compound; space group; case; functional; result
Al2Mo; P4/mmm; -; DFT-PBE; "density of states within about 0.4 eV of the Fermi level 0.460 states/eV per atom; Drude plasma energy (mean over directions) 3.803 eV; Drude plasma energy (in the basal plane) 3.865 eV; Drude plasma energy (along c) 3.676 eV; resistivity times mean free path, ρλ (mean over directions) 15.65 10⁻¹⁶ Ω m²; resistivity times mean free path, ρλ (in the basal plane) 15.41 10⁻¹⁶ Ω m²"
MoNb2Ru9; P4/mmm; external pressure of 2 GPa; DFT-PBE; density of states within about 0.4 eV of the Fermi level 1.052 states/eV per atom